1. orthorhombic ordered GaP₀.₈Sb₀.₂ (space group #44): DFT (PBEsol) (remark: without LO-TO splitting) highest Γ-point phonon frequency 375 cm^-1
2. hexagonal C2 Ga1 Sn1 V4 (space group #187): DFT (LDA) near-Fermi-level density of states (DOS, window half-width ≈ 0.2 eV) 0.597 states/eV per atom
3. trigonal ordered Zr₀.₅Hf₀.₅S₁.₅Te₀.₅ (space group #156), -0.5% isotropic strain within the (0001) plane: r2SCAN+rVV10 calculated band-gap energy 0.00 eV
4. LaLuS2 (space group R-3m): r2SCAN+rVV10 heat of formation -2.38 eV atom⁻¹
5. rhombohedral In2 Mg3 Se6 (space group #146): LDA+U direction-averaged hole mass m_h (harmonic mean) 0.457 m0
6. monoclinic Cd4 S1 Se3 Te2 Zn2 (space group #5): DFT (PBEsol) K_0 53 GPa
7. tetragonal Co1 Ge2 Zr1 (space group #129): hybrid DFT (HSE06) K_0 141 GPa
8. cubic Mg6 O8 Ti1 (space group #225), +0.75% [001] uniaxial strain: DFT (PBEsol) lowest q = 0 optical phonon frequency ν_opt (minus sign if imaginary) 188.3 cm^-1
9. tetragonal Co2 Cu2 Ti1 (space group #139): MACE-MPA-0 (machine-learned potential) lowest q = 0 optical phonon frequency ν_opt (minus sign if imaginary) 134.4 cm^-1
10. GaAlPSb (space group P-4m2): DFT (PBEsol) (remark: without LO-TO splitting) highest Γ-point phonon frequency 395 cm^-1
11. W3V2C5 (space group P-6m2): SevenNet-0 (machine-learned potential) lowest q = 0 optical phonon frequency ν_opt (minus sign if imaginary) 56.83 cm^-1
12. CoRh2Au (space group I-4m2): DFT (r2SCAN) (remark: doubtful: the result may have an error that comes from the set-up or the analysis) lowest q = 0 optical phonon frequency ν_opt (minus sign if imaginary) -451.1 cm^-1